Simulation summary

crystal & space group & case & functional & remark & result \\
\hline
ferroelectric orthorhombic HfO2 & - & Rh-on-Hf substitution (Rh_Hf) & HSE & - & distance from the Rh atom to its nearest neighbour, O (charge +3) 1.82 Å; displacement of the Rh atom from the lattice site (charge +3) 0.33 Å; distance from the Rh atom to its nearest neighbour, O (charge +1) 1.81 Å; displacement of the Rh atom from the lattice site (charge +1) 0.32 Å; distance from the Rh atom to its nearest neighbour, O (charge 0) 1.94 Å; displacement of the Rh atom from the lattice site (charge 0) 0.27 Å \\
V_O–N complex near the a-Al2O3/a-In3GaZn2O8 interface & - & 6.7 Å from interface 2 on the amorphous In3GaZn2O8 side & TASK & one site in one model; a metastable level in HSE06; the glass itself may hold the carrier; the defect moves or rebonds away from this site; includes a wider rearrangement of the stack; an unsure charge correction; the same calculation in HSE06 missed its lab check & transition level above valence band of amorphous In3GaZn2O8 (+4/+3) 0.96 eV \\
amorphous GaZnO_x (Ga/Zn = 2/1) & - & Ga atom (neighbours O at 1.83, 1.85, 1.88 and 1.91 Å; nearest metal Ga at 2.90 Å; 1.93 Å from the defect) at an O vacancy (charge +2; the missing O was bonded to 2 Ga and 1 Zn; nearest metals Zn at 1.9 Å, Ga at 1.9 Å, Ga at 3.0 Å, Zn at 3.3 Å and Ga at 3.5 Å) & r²SCAN & such values missed their lab check; a learned potential made the glass & quadrupole coupling C_Q of ⁷¹Ga 18.5 MHz; field-gradient asymmetry η 0.20 \\
TiAl intermetallic & P4/mmm & Ar hopping between interstitial positions, maximum over directions in the (001) plane, p(Ar) = 1 bar, assuming infinite dilution and no compound formation & RPBE + harmonic transition-state theory on rescaled r²SCAN geometries and vibrations & not checked against measurements; run without spin, though r2SCAN would give the crystal moments; reaching this path from the most stable site may cost more & log10 of the permeability in atoms/(m s) (100 °C) -114.7; log10 of the permeability in atoms/(m s) (400 °C) -56.6; log10 of the permeability in atoms/(m s) (800 °C) -29.5 \\
α-Al2O3 & R-3c & Ca-on-Al substitution (Ca_Al), charge 0, spin 1/2, about C1 symmetry, nucleus: Al with 6 O at 1.84 to 2.00 Å, 1.87 Å from the atom with the most spin & DD-PBE0 on HSE06 geometries & the isotropic part lacks core polarization & isotropic ²⁷Al hyperfine coupling a -11.7 MHz; axial ²⁷Al hyperfine coupling b (A∥ = a + 2b) 0.94 MHz \\
O adatom on the Ir(111) surface with an initial Cl areal density of 7.8 nm⁻² & - & surface cell area 1.03 nm² & optB88-vdW//rev-vdW-DF2 & the same calculation in rev-vdW-DF2 missed its lab check on clean surfaces; the layer rearranges into a higher form than its reference, and a lower one may exist; the search may have missed a lower arrangement of the layer & formation energy (against H2O(g) and H2(g)) 1.31 eV; change in adsorption energy from the clean surface (positive if weaker) 0.92 eV \\
α-cristobalite SiO2(101) with a single-silanol density of 4.9 nm⁻² & - & band of the Si-O stretch of OH bonded to Si (mixed with the motion of the slab's own bonds; 2 modes per cell) at the reacting site before the step O-SiH2I* + H2O → O-SiH2(OH)* + HI (earlier: SiH2I2 binds at O-H and loses I as HI), cell area 1.6 nm² & rev-vdW-DF2 & not checked against measurements & infrared intensity (per cell, field normal to the surface) 50 km/mol \\
amorphous InZnO_x (In/Zn = 1/1) & - & Zn atom (bonded to 5 O at 2.00 to 2.17 Å), non-defective cell, melt-quench realization 6 & HSE06 on r²SCAN geometries & such values missed their lab check; a learned potential made the glass; the sign means little, as η is near 1 & quadrupole coupling C_Q of ⁶⁷Zn -17.0 MHz \\